Calculated properties

According to MACE-MPA-0 (machine-learned potential), CsGeSb in P6_3mc (lattice parameters set to CsSnSb values) has an elastic stiffness coefficient c44 of 7.70 GPa, a Hill-averaged Poisson ratio of 0.070, a polycrystalline longitudinal elastic wave velocity vl of 2.028 km s⁻¹, a polycrystalline transverse sound velocity of 1.379 km s⁻¹ and an elastic Debye temperature θD of 129.1 K. According to PET-OMat-S (machine-learned potential), HgSn2Se3 in I4/mmm has an elastic stiffness coefficient c44 of 9.77 GPa, a Hill-averaged Poisson ratio of 0.334, a polycrystalline longitudinal elastic wave velocity vl of 3.117 km s⁻¹, a polycrystalline transverse sound velocity of 1.557 km s⁻¹ and an elastic Debye temperature θD of 174.0 K. According to PET-OMAD-S (machine-learned potential), Zr6SiAs2 in P-62m has an elastic stiffness coefficient c44 of 70.88 GPa, a Hill-averaged Poisson ratio of 0.287, a polycrystalline longitudinal elastic wave velocity vl of 5.382 km s⁻¹, a polycrystalline transverse sound velocity of 2.941 km s⁻¹ and an elastic Debye temperature θD of 364.1 K. According to MACE-MPA-0 (machine-learned potential), InAl5Ag12 in P-62m has an elastic stiffness coefficient c44 of 22.62 GPa, a Hill-averaged Poisson ratio of 0.348, a polycrystalline longitudinal elastic wave velocity vl of 3.886 km s⁻¹, a polycrystalline transverse sound velocity of 1.875 km s⁻¹ and an elastic Debye temperature θD of 242.3 K. According to MACE-MPA-0 (machine-learned potential), Cu9Zn2Ge in P4/mmm has an elastic stiffness coefficient c44 of 66.76 GPa, a Hill-averaged Poisson ratio of 0.353, a polycrystalline longitudinal elastic wave velocity vl of 4.492 km s⁻¹, a polycrystalline transverse sound velocity of 2.139 km s⁻¹ and an elastic Debye temperature θD of 308.2 K. At the MACE-MPA-0 (machine-learned potential) level, Ni3WV3Si5 in R3m shows an elastic stiffness coefficient c44 of 75.82 GPa, a Hill-averaged Poisson ratio of 0.378, a polycrystalline longitudinal elastic wave velocity vl of 5.577 km s⁻¹, a polycrystalline transverse sound velocity of 2.468 km s⁻¹ and an elastic Debye temperature θD of 343.4 K. At the MACE-MPA-0 (machine-learned potential) level, VZn2Se4 in I-4 shows an elastic stiffness coefficient c44 of 18.64 GPa, a Hill-averaged Poisson ratio of 0.273, a polycrystalline longitudinal elastic wave velocity vl of 3.296 km s⁻¹, a polycrystalline transverse sound velocity of 1.841 km s⁻¹ and an elastic Debye temperature θD of 207.8 K. According to PET-OMat-S (machine-learned potential), TaNi4 in R-3m has an elastic stiffness coefficient c44 of 69.39 GPa, a Hill-averaged Poisson ratio of 0.350, a polycrystalline longitudinal elastic wave velocity vl of 4.861 km s⁻¹, a polycrystalline transverse sound velocity of 2.333 km s⁻¹ and an elastic Debye temperature θD of 336.0 K. At the PET-MAD-S 1.6 (machine-learned potential) level, Zn2TaTi3C2 in P3m1 shows an elastic stiffness coefficient c44 of 70.59 GPa, a Hill-averaged Poisson ratio of 0.262, a polycrystalline longitudinal elastic wave velocity vl of 5.866 km s⁻¹, a polycrystalline transverse sound velocity of 3.333 km s⁻¹ and an elastic Debye temperature θD of 462.5 K. According to MACE-MPA-0 (machine-learned potential), Sn4MgTe5 in I4/m has an elastic stiffness coefficient c44 of 12.26 GPa, a Hill-averaged Poisson ratio of 0.263, a polycrystalline longitudinal elastic wave velocity vl of 3.223 km s⁻¹, a polycrystalline transverse sound velocity of 1.827 km s⁻¹ and an elastic Debye temperature θD of 191.0 K. At the EAM (force field) level, Pt8Fe in I4/mmm shows an elastic stiffness coefficient c44 of 92.22 GPa, a Hill-averaged Poisson ratio of 0.382, a polycrystalline longitudinal elastic wave velocity vl of 4.315 km s⁻¹, a polycrystalline transverse sound velocity of 1.885 km s⁻¹ and an elastic Debye temperature θD of 259.7 K. According to PET-OMat-S (machine-learned potential), Zr3Pt4Sb4 in I-42m has an elastic stiffness coefficient c44 of 69.16 GPa, a Hill-averaged Poisson ratio of 0.300, a polycrystalline longitudinal elastic wave velocity vl of 4.359 km s⁻¹, a polycrystalline transverse sound velocity of 2.329 km s⁻¹ and an elastic Debye temperature θD of 270.2 K. At the MACE-MPA-0 (machine-learned potential) level, RuMo4Ti5 in P4/mmm shows an elastic stiffness coefficient c44 of 13.53 GPa, a Hill-averaged Poisson ratio of 0.417, a polycrystalline longitudinal elastic wave velocity vl of 4.806 km s⁻¹, a polycrystalline transverse sound velocity of 1.810 km s⁻¹ and an elastic Debye temperature θD of 244.5 K. According to SevenNet-l3i5 (machine-learned potential), HgAg3Ti4Zr4 in I4mm has an elastic stiffness coefficient c44 of 38.46 GPa, a Hill-averaged Poisson ratio of 0.367, a polycrystalline longitudinal elastic wave velocity vl of 4.333 km s⁻¹, a polycrystalline transverse sound velocity of 1.986 km s⁻¹ and an elastic Debye temperature θD of 246.7 K. According to SevenNet-0 (machine-learned potential), In5AgLa in P4/mmm has an elastic stiffness coefficient c44 of 14.60 GPa, a Hill-averaged Poisson ratio of 0.375, a polycrystalline longitudinal elastic wave velocity vl of 2.885 km s⁻¹, a polycrystalline transverse sound velocity of 1.291 km s⁻¹ and an elastic Debye temperature θD of 145.7 K. At the MACE-MPA-0 (machine-learned potential) level, NaCaLaBr6 in P3 shows an elastic stiffness coefficient c44 of 17.75 GPa, a Hill-averaged Poisson ratio of 0.330, a polycrystalline longitudinal elastic wave velocity vl of 3.280 km s⁻¹, a polycrystalline transverse sound velocity of 1.653 km s⁻¹ and an elastic Debye temperature θD of 180.1 K.